## (0 1 0)-oriented La2Te5 surface (space group Cmcm)
r2SCAN+rVV10 results
surface energy: 0.18 J m-2

## cobalt antimonate (CoSb2O6) (space group P4_2/mnm)
r2SCAN results
ρ_calc: 6.53 g cm⁻³
decomposition energy ΔEd (compound minus competing phases): -67 meV atom⁻¹
cohesive energy Ec: 4.50 eV/atom

## O3SnZr (space group I4/m)
HSE06 results
theoretical band-gap energy: 2.51 eV

## scandium sesquichloride (Sc2Cl3) (space group C2/m)
vdW-DF3-opt2 results
energy of exfoliation: 17.8 meV/Å^2

## GaN2Zr4 (space group Cmcm)
r2SCAN results
heat of formation: -1.37 eV/atom

## (0 1 1)-oriented Ag3Ga8Y3 surface (space group Immm)
PBEsol results
surface energy: 1.17 J m-2

## GeSb3Zr5 (space group P6_3/mcm)
r2SCAN results
net magnetic moment μ: 0.00 Bohr magnetons per atom

## Sb3Sr5 (space group P6_3/mcm)
r2SCAN+rVV10 results
average energy of a set of vacancies: 1.19 eV